Computed values

Na2LuWO4(PO4) [Ibca] by r²SCAN -> nearest-neighbour P–O distance 1.53 Å, nearest-neighbour W–O distance 1.77 Å, nearest-neighbour Lu–O distance 2.22 Å, nearest-neighbour Na–O distance 2.27 Å
Mg3InSn2 [Cmmm] by r²SCAN -> calculated energy gap 0.0 eV
Pd4CuTe (palladium copper telluride) [Cmcm] by r²SCAN -> ε″ (interband, 3 eV) 11, ε″ (interband, 5 eV) 6.3
YAsS [I4/mmm] by r²SCAN -> wavelength of the dip in R(λ) 480 nm, reflectance at the local minimum of the reflection spectrum 22 %